Computed values

BaCaCrF$_7$ [P2$_1$/c] was studied in HSE06, where its calculated min. direct gap equals 5.79 eV.
BaEuI$_2$F$_2$ [P4mm] was studied in r2SCAN+rVV10, where its barium electric field gradient (V$_{zz}$) equals 5.23 ×10²¹ V/m², its barium electric field gradient (EFG) asymmetry parameter equals 0.00, its absolute value of the nuclear quadrupole coupling constant of barium equals 29.8 MHz, its frequency of the uppermost Ba NQR line equals 14.9 MHz, its europium electric field gradient (V$_{zz}$) equals 11.2 ×10²¹ V/m² and its europium electric field gradient (EFG) asymmetry parameter equals 0.00.